Q: What does ωB97X-D3(BJ) give for gaseous AsMe2(tBu)⁺ (doublet, cation of: (tert-butyl)dimethylarsine)?
A: The min. As-C distance (centre to ligand) is 1.914 angstrom, the max. central atom-ligand distance d(As-C) is 1.960 angstrom, the smallest ∠(C–As–C) is 109 degrees and the widest C–As–C angle is 113 degrees.